Computed values

At the GGA-PBE level, epsilon-Ag3Sn(1 0 0) (7.2 Å film) shows a work function of 4.43 eV.
At the MS2 level, a N_S center (site 2 of 3) in Pt2S3Te in P3m1, No. 156 (1 in 12) shows a DOS near E_F (about ±0.4 eV) of 0.227 states/eV per atom.
At the GGA-PBE level, Zr3CN in R3c, No. 161 shows a mean atomic volume of 15.0 Å^3/atom.
At the LDA level, NaScSi2O6 pyroxene(0 0 1) (10.3 Å film) (remark: doubtful: it includes the strain energy of another functional's geometry) shows a surface energy σ of 1.55 J/m2.
At the r²SCAN level, CsYHgSe3(1 1 0) in Cmcm, No. 63 (8.1 Å film) shows a mean NN distance of 2.806 Å, a slab thickness d between the centres of the outermost atoms of 7.675 Å and a min. internuclear distance of 2.466 Å.
At the HSE06@PBE level, SnSi2(11-20) in P3m1, No. 156 (8.2 Å film, hydrogen-capped) shows a computed E_g^dir of 1.770 eV.
At the AM05 level, ferroelectric LiNbO3(11-20) in R3c, No. 161 (5.1 Å film) shows an E_vac − E_VBM of 6.10 eV.
At the LAK level, In4AlPAs4 in Imm2, No. 44 shows a computed band gap of 1.02 eV.
At the GGA-PBE level, Hg2SSe in P63mc, No. 186 shows a mean atomic volume of 28.9 Å^3/atom.
According to LDA, a Sb_As center (site 7 of 8) in InGa3As4 in P3m1, No. 156 (1 in 24) has a computed energy of the lowest unoccupied state relative to the highest occupied state of 0.000 eV.
At the LDA level, a 2D form of CrGaS2Br2 in Pmm2, No. 25 (2 layers) shows a maximum site-projected spin moment of 2.670 μ_B.
According to GGA-PBEsol, a V_Si (q = 0) center (next to 3 Ge, 3 Mo, 2 Si and 2 W) in W2MoGeSi5 in Fmm2, No. 42 (27-atom cell, from the pure elements) (remark: doubtful: it includes the strain energy of another functional's geometry) has an E_form of 2.53 eV.